Computed values

(101) surface of α-cristobalite SiO2 with 4.9 Q³ silanols/nm², band of the bend of CH bonded to two C and Hf (the highest in wavenumber of 5 such; 2 modes per cell) at the reacting site after the step O-H* + Hf(MeCp)2Me(OMe) → O-Hf(MeCp)2(OMe)* + CH4, 1.6 nm² cell
functional: r2SCAN+rVV10
remark: such values missed their lab check in r2SCAN+rVV10; the product may have lower forms
intensity-weighted average harmonic wavenumber: 1254 cm⁻¹
harmonic frequency ω of the deuterated analog (D for H): 998 cm⁻¹

pristine Si(100) in the p(2×2) asymmetric-dimer structure, band of the symmetric N-C stretch of CH3 bonded to N (mixed with the rock of CH3 bonded to N; Si-N stretch of N bonded to two C and Si; one mode per cell) at the reacting site after the step SiMe3(NMe2) → SiMe3* + NMe2*, 1.2 nm² cell
functional: r2SCAN+rVV10
remark: the product may have lower forms
ν̃_harm: 999 cm⁻¹
harmonic frequency ω of the deuterated analog (D for H): 849 cm⁻¹

pristine β-Si3N4(0001), band of the N-C stretch of CH2 bonded to C and N (mixed with the rock of CH3 bonded to N; rock of CH3 bonded to C; the 2nd highest in wavenumber of 3 such; 2 modes per cell) at the reacting site after the step Hf(NEtMe)4 → Hf(NEtMe)3* + NEtMe*, 1.5 nm² cell
functional: PBEsol
remark: such values missed their lab check in r2SCAN+rVV10; the product may have lower forms
intensity-weighted average harmonic wavenumber: 864 cm⁻¹

monoclinic HfO2, carbon atom occupying an oxygen lattice site complexed with a sulfur atom occupying an oxygen lattice site (C(O)–S(O)), charge +4, at a 3-fold site of O, C1 symmetry, local vibrational mode: the 3rd highest of 3
functional: r2SCAN
remark: its lab check passed, but had no case like this; may lie within the host's longitudinal optical band
ν_harm: 852 cm⁻¹
harmonic frequency with ¹³C substituted for ¹²C at the defect C atom: 848 cm⁻¹